Computed values

| compound | symmetry | theory | result | lab value |
|---|---|---|---|---|
| distorted rutile CrF₂ | - | PBE+U | maximum on-site magnetic moment 3.11 Bohr magnetons; saturation magnetization 0.00 T; ferromagnetic stabilization energy relative to the lowest competing magnetic order -1 meV per magnetic atom | ordered moment 4 μB (distorted rutile, for Cr) |
| ZrIrB | P-62m | r2SCAN meta-GGA | mass density 12.02 g/cc; decomposition energy ΔEd (compound minus competing phases) 105 meV/atom; cohesive energy of the solid 7.21 eV per atom; density of states at the Fermi level 0.23 per eV per atom | - |